Simulation summary

Crystal & Case & Theory & Remark & net growth per cycle (GPC) of Pt at 300 °C [atoms/nm²] & net growth per cycle (GPC) of Si at 300 °C [atoms/nm²] \\
\hline
PtSi growth on Si-terminated PtSi(011) (unit cell with b < a < c) by thermal ALD with PtCl₂(CO)₂ dosed first and SiH₃CH₃ second & doses: 10 Pa for 2 s then 100 Pa for 10 s, with 5 s purges & a mean-field microkinetic model on r2SCAN+rVV10//rev-vdW-DF2 (worse than guessing on published processes) & this model missed its lab check; growth from the precursor alone may be false; the model has no sink for the precursor's carbon, so any that stays limits growth; some by-products' volatility is assumed; saturation is unsure, as dense layers rebuild the surface; self-limited growth, off the film's composition, with solid C favoured & 1.2 & 0.66 \\